DFT results

Q: What does r2SCAN ΔSCF give for S on C's site next to interstitial H in 4H-SiC (P63mc) (4H polytype, charge +1, on the C site with 4 Si at 1.89 Å, atom: S with 4 Si at 2.17 to 2.34 Å, part of the defect) (remark: such values missed their lab check, which had only other elements)?
A: The S 2p binding energy minus that of sulfur substituting for carbon in charge state +2 is -0.82 eV, the initial-state S 2p binding-energy shift with respect to the S_C defect with charge +2 is -0.81 eV and the final-state screening term in ΔEB(S 2p) relative to S_C(q = +2) is -0.01 eV.